Calculated properties

Crystal, Case, Theory, Remark, Quadrupole coupling C_Q of ¹¹⁵In [MHz], Field-gradient asymmetry η
underdense amorphous InGaZnO4 of density 5.24 g/cm³, "In atom (bonded to 6 O; to 5 O without the defect; 3.69 Å from the defect) at interstitial H (charge -1; as a hydroxyl; nearest metals Ga at 2.5 Å, In at 2.6 Å, In at 2.8 Å, In at 2.8 Å and In at 3.1 Å)", DFT (r2SCAN), "such values missed their lab check, which had only other elements; a learned potential made the glass; metals trap two of the electrons, and in HSE06 such forms are almost never as stable as charge +1", -198, 0.47